First-principles data

* MgScCu4 (No. 216): HSE06 (remark: without LO-TO splitting) top zone-centre optical mode 283 cm⁻¹
* inverse perovskite Ba3PbO (No. 221): PBEsol (remark: without LO-TO splitting) top zone-centre optical mode 160 cm⁻¹
* Ba4Zr3PbO12 (No. 229), uniaxially strained by -0.8% along [111]: r2SCAN (remark: without LO-TO splitting) top zone-centre optical mode 765 cm⁻¹
* SrHgSi (No. 194), uniaxially strained by +0.8% along [0001]: LDA (remark: without LO-TO splitting) top zone-centre optical mode 303 cm⁻¹
* ScAuZnAl (No. 216): PBEsol+SOC (remark: without LO-TO splitting) top zone-centre optical mode 242 cm⁻¹
* TeAsI (No. 156): LDA (remark: without LO-TO splitting) top zone-centre optical mode 222 cm⁻¹
* ZrHfSe2Te2 (P2/m), on the lattice of ZrTiSe2Te2: rev-vdW-DF2 (remark: without LO-TO splitting) top zone-centre optical mode 236 cm⁻¹
* WPt2Ni (No. 139), constrained to the WRu2Ni lattice: PBEsol (remark: without LO-TO splitting) top zone-centre optical mode 250 cm⁻¹
* ordered CdS0.25Se0.5Te0.25 (No. 160): PBEsol (remark: without LO-TO splitting) top zone-centre optical mode 271 cm⁻¹
* LiYCu4 (F-43m): MACE-MPA-0 (machine-learned potential) (remark: without LO-TO splitting) top zone-centre optical mode 261 cm⁻¹
* NiCu4 (No. 87): PET-OMat-S (machine-learned potential) (remark: without LO-TO splitting) top zone-centre optical mode 238 cm⁻¹
* Ga5As3Se3 (No. 25): PET-OMAD-S (machine-learned potential) (remark: without LO-TO splitting) top zone-centre optical mode 275 cm⁻¹
* Zr3GeO8 (No. 215): PBEsol (remark: without LO-TO splitting) top zone-centre optical mode 727 cm⁻¹
* VMo3 (P4/mmm): PBEsol (remark: without LO-TO splitting) top zone-centre optical mode 290 cm⁻¹
* Cr3N (No. 182): HSE06 (remark: without LO-TO splitting) top zone-centre optical mode 677 cm⁻¹
* SiAsS (No. 2), uniaxially strained by +1.2% along [100]: rev-vdW-DF2 (remark: doubtful: it relaxed to a cell whose proportions differ from the given one's by over 8%; without LO-TO splitting) top zone-centre optical mode 518 cm⁻¹
* Ag3PO4 (I-42m): SevenNet-0 (machine-learned potential) (remark: without LO-TO splitting) top zone-centre optical mode 879 cm⁻¹
* Ta2GaSi (No. 160): PBEsol (remark: without LO-TO splitting) top zone-centre optical mode 441 cm⁻¹
* Sn2SiS2Se4 (No. 156), pressure: 3 GPa: PET-OMat-S+D3(BJ) (machine-learned potential) (remark: without LO-TO splitting) top zone-centre optical mode 444 cm⁻¹
* ordered AlP0.5Sb0.5 (No. 160), uniaxially strained by +0.75% along [0001]: r2SCAN (remark: without LO-TO splitting) top zone-centre optical mode 431 cm⁻¹
* ZrNbSi2Sb2 (No. 99): r2SCAN (remark: without LO-TO splitting) top zone-centre optical mode 337 cm⁻¹
* Pb3SnS2Te2 (P3m1), at 6 GPa: PBEsol (remark: without LO-TO splitting) top zone-centre optical mode 306 cm⁻¹
* Ca2Al2Se5 (No. 164), ε_biax = +1% in the (0001) plane: MACE-MPA-0+D3(BJ) (machine-learned potential) (remark: without LO-TO splitting) top zone-centre optical mode 441 cm⁻¹
* Zn2HgGe3As6 (No. 5): SevenNet-0 (machine-learned potential) (remark: without LO-TO splitting) top zone-centre optical mode 239 cm⁻¹